First-principles data

DFT (PBE) gives the LiNbO3-type LiO₃Ta(112̄0) surface (film thickness 10.3 Å) an ionization potential (IP) of 6.79 eV. DFT (PBEsol) predicts that the 2H-CSi(101̄0) surface [P6₃mc, #186] (H-terminated 16.0 Å slab) has a calculated bandgap of 2.37 eV. Experimentally, bulk CSi (2H, P63mc) has a band gap of 3.3 eV (298 K, indirect, approximate). r2SCAN meta-GGA gives CoNiSi₂Ti₂ [P2₁/m, #11] a calculated bandgap of 0.00 eV. DFT (PBE) gives Fe [Fm-3m] (remark: doubtful) a mean density of states in a window of roughly ±0.4 eV centred on EF of 1.625 states/eV per atom. SevenNet-l3i5 (machine-learned potential) gives neutral S(Ga) in a sheet of GaS (supercell of 36 atoms, under gallium-rich conditions) a formation enthalpy of 3.98 eV. DFT (PBEsol) gives In(Ag) (site 8 of 9) in Ag₁₃Mg₃ [P4mm, #99] (site fraction 1/26) a mean density of states in a window of roughly ±0.4 eV centred on EF of 0.248 states/eV per atom. rSCAN predicts that the (001) surface of rock-salt SnTe [Fm-3m] (15.7 Å film) has a calculated bandgap of 0.27 eV. When bulk SnTe (NaCl type, Fm-3m) is measured, the band gap is 0.18 eV (300 K). DFT-LDA predicts that ordered InSe₀.₅S₀.₅ [R3m, #160] (remark: doubtful: the gap is so narrow that the bands may be inverted) has a me* of 0.07 m_e. DFT-LDA predicts that the ordered In₀.₆Ga₀.₄P₀.₆As₀.₄(112̄0) surface [R3m, #160] (film thickness 8.2 Å) has an ionization potential (IP) of 5.24 eV. DFT (PBEsol) gives Bi(Zr) in ordered Hf₀.₅Zr₀.₅N [P3̄m1, #164] (site fraction 1/8) (remark: doubtful: it includes the strain energy of another functional's geometry) an energy of substitution of 7.20 eV. MACE-MPA-0 (machine-learned potential) gives ordered Zr₀.₅Hf₀.₅O₂ [I4̄m2, #119] a ΔEf of -3.62 eV per atom. PW91 predicts that the (110) surface of SrCaOsH6 [F-43m] (5.2 Å film) has a CBM depth below vacuum of 1.88 eV.